First-principles data

When the aqueous cleavage of the Si-O bond of Si(OSiH3)2(OCH3)-OSiH3 (a cluster model of SiO2) by acid hydrolysis with H3O⁺ (3 further explicit waters, etchant at 1 mol/L, associative path) is calculated with LC-ωPBE-D3(BJ)/SMD//B3LYP-D4 (remark: this method missed its lab check; the change with temperature is unreliable; probably too high, as the hydronium must stay beside the bond), the lg(k/s⁻¹) per bond from Eyring theory at 80 °C and c(etchant) = 1 mol/L is -1.8 and the lg(k/s⁻¹) per bond from Eyring theory at 160 °C and c(etchant) = 1 mol/L is -1.0.
We ran LC-ωPBE-D3(BJ)/SMD//B3LYP-D4 on the aqueous cleavage of the Si-H bond of SiH-H on an edge of a ten-atom cage cut from silicon and capped with H, as on a (100) face (a cluster model of silicon) by F⁻ (3 additional explicit H₂O, etchant at 1 mol L⁻¹, associative reaction path) (remark: this method missed its lab check; the change with temperature is unreliable) and found that its lg(k/s⁻¹) per bond from Eyring theory at 80 °C and c(etchant) = 1 mol/L is -6.8.
When the aqueous cleavage of the Si-O bond of SiF3-OB(OH)3⁻ (a cluster model of borosilicate glass) by water (pure water, 3 explicit water molecules added, via the associative pathway) is calculated with PBE0-D3(BJ)/SMD//B3LYP-D4 (remark: this method missed its lab check; the change with temperature is unreliable; rough, as its top isn't a saddle), the log10 of the Eyring rate constant per bond (s⁻¹) in pure water at 80 °C is 7.3 and the log10 of the Eyring rate constant per bond (s⁻¹) in pure water at 160 °C is 6.7.
We ran DLPNO-CCSD(T)/CBS//B3LYP-D4 plus ωB97M-V/SMD solvation on the aqueous wet-etch step in which water, with help from NH₃, breaks the Si-C bond of the low-k OSG model SiF₃-CH₃ (3 additional explicit H₂O, etchant at 1 mol L⁻¹, associative reaction path) (remark: this method missed its lab check; the change with temperature is unreliable) and found that its lg(k/s⁻¹) per bond from Eyring theory at 80 °C and c(etchant) = 1 mol/L is -10.6.
When the aqueous oxidation of the Ga-P bond of Ga(OH)2(H2O)-PH2 (a cluster model of GaP) by H2O2 (3 further explicit waters, etchant at 1 mol/L, multistep oxidation) is calculated with LC-ωPBE-D3(BJ)/SMD//B3LYP-D4 (remark: this method missed its lab check; the change with temperature is unreliable; the metal has fewer neighbors than in many solids, so may react far more easily than its film; the metal may hold too few waters; ωB97M-V's barriers on metals are below measured ones), the lg(k/s⁻¹) per bond from Eyring theory at 80 °C and c(etchant) = 1 mol/L is -8.3.
We ran ωB97M-V/C-PCM//B3LYP-D4 on the aqueous oxidation of the Si-H bond of SiH2(GeH3)-H (a cluster model of SiGe) by peracetic acid (3 further explicit waters, etchant at 1 mol/L, multistep oxidation) (remark: this method missed its lab check; the change with temperature is unreliable) and found that its lg(k/s⁻¹) per bond from Eyring theory at 80 °C and c(etchant) = 1 mol/L is -10.0.
We ran PBE0-D3(BJ)/SMD//B3LYP-D4 on breaking of the Si–O bond in the SiO₂ model compound Si(OH)₃-OSiH₃ by the HO₂⁻ ion (its O–O bond remaining unbroken) under aqueous conditions (3 additional explicit H₂O, etchant at 1 mol L⁻¹, associative reaction path) (remark: this method missed its lab check; the change with temperature is unreliable) and found that its lg(k/s⁻¹) per bond from Eyring theory at 80 °C and c(etchant) = 1 mol/L is 2.4.
When the aqueous cleavage of the Si-N bond of Si(OH)3-N(SiH3)2 (a cluster model of silicon nitride) by HF with HCl (3 further explicit waters, etchant at 1 mol/L, its parts already together, associative path) is calculated with LC-ωPBE-D3(BJ)/SMD//B3LYP-D4 (remark: this method missed its lab check; the change with temperature is unreliable; ωB97M-V's Si-N barriers are far below those from measured etch rates), the lg(k/s⁻¹) per bond from Eyring theory at 80 °C and c(preassociated etchant) = 1 mol/L is 2.9.